{"compound": "Co2Pt2IrAl intermetallic", "space_group": "P4mm", "method": "HSE06", "density of states N(E) averaged over approximately EF ± 0.2 eV [states/eV per atom]": 0.281, "spin polarisation of the electronic states near the Fermi level [%]": -1.50, "GH [GPa]": 85.76, "Young's modulus (Voigt–Reuss–Hill average) [GPa]": 224.0, "C11 [GPa]": 308.4, "C12 [GPa]": 105.2}
{"compound": "HfNi6Sn", "space_group": "P-6m2", "method": "HSE12", "theoretical bandgap [eV]": 0.0}
{"compound": "strontium tin oxide (SrSnO2)", "space_group": "Pmmn", "method": "r²SCAN", "wavenumber of the lowest-lying optical phonon at the Brillouin zone centre (negative if imaginary) [cm^-1]": 44.98, "average electronic part of the relative permittivity": 5.007, "n_avg (long-wavelength limit, mean over directions)": 2.238}
{"compound": "hafnium molybdenum vanadium nitride (HfMoVN3)", "space_group": "Imm2", "method": "HSE06", "remark": "doubtful: a missing or small moment may come from starting with too little spin, or none", "heat of formation [eV/atom]": -0.9}
{"compound": "Ba3SrO8", "space_group": "Immm", "method": "r2SCAN+D3(BJ)", "remark": "doubtful: it includes the strain energy of another functional's geometry", "mixing energy relative to BaO2 and SrO2 in the I4/mmm structure [meV atom⁻¹]": 14.57}
{"compound": "calcium gallium oxide (CaGa2O4)", "space_group": "Fd-3m", "method": "GGA-PBEsol", "static relative permittivity": 12, "measured": "CaGa2O4 (phase not stated): static permittivity 10.6 (ceramic, at microwave frequency, sintered at 1275 C)"}
{"compound": "NbPd4 intermetallic", "space_group": "I4/m", "method": "r²SCAN", "unit cell dimension a [Å]": 6.295, "length of lattice vector c [Å]": 3.848, "theoretical density [g/cm3]": 11.29, "mean nearest-neighbour distance [Å]": 2.754, "minimum distance from Nb to its nearest neighbors [Å]": 2.754, "longest center-to-vertex distance in the Nb coordination polyhedron [Å]": 2.825}
{"compound": "Ta5W2 intermetallic", "space_group": "R-3m", "method": "vdW-DF-cx", "average volume per atom [Å^3/atom]": 17}